DFT results

r2SCAN-L predicts that Al4SnSiSe2 (space group I-4) has a volume of 25.0 Å³/atom.
PBEsol+D3(BJ) gives ZnAlAsSe (space group #160) a volume of 22.0 Å³/atom.